First-principles data

Within DFT (r2SCAN), an O atom (bonded to 2 In and 2 Zn at 1.97 to 2.23 Å) in amorphous InGaZnO4 of low density (4.75 g/cm³) (defect-free, quenched sample 2) (remark: such values missed their lab check; a learned potential made the glass) is found to have a ¹⁷O quadrupole coupling C_Q (eQV_zz/h) of 4.31 MHz and a quadrupolar asymmetry parameter η_Q of 0.29. An O atom (bonded to 1 In and 3 Zn; 3.35 Å from the defect) at interstitial H (charge +1; as a hydroxyl; nearest metals Zn at 2.3 Å, Zn at 2.5 Å, In at 2.7 Å, Zn at 2.7 Å and In at 2.9 Å) in amorphous indium-zinc oxide (1:1 In:Zn) was studied in LAK on r2SCAN geometries (remark: such values missed their lab check; a learned potential made the glass; includes a lasting rearrangement of the glass), where its ¹⁷O quadrupole coupling C_Q (eQV_zz/h) equals -1.73 MHz.